[DFT-r2SCAN] ZrGe2 (space group Cmcm), (001) surface: work function Φ = 4.25 eV
[DFT-r2SCAN] Hf3N (space group R-3m), (10-14) surface: work function Φ = 4.17 eV
[DFT-PBEsol] IrCaSi (101) surface (space group No. 62): work function Φ = 2.49 eV
[DFT-r2SCAN] BaLaScOsSiO3 (space group P4/nmm), (001) surface: work function Φ = 0.88 eV
[DFT-r2SCAN] Al₆Ru₂Ni₃ (01-14) surface (space group No. 164), without spin polarization: work function Φ = 4.76 eV
[DFT-r2SCAN] Pd₂BaSi₂ (001) surface (space group No. 139): work function Φ = 1.26 eV
[DFT-r2SCAN] FeB-type HfSi (211) surface (space group No. 62): work function Φ = 3.84 eV
[DFT-PBEsol] SnCdPtPd (131) surface (space group No. 63): work function Φ = 4.63 eV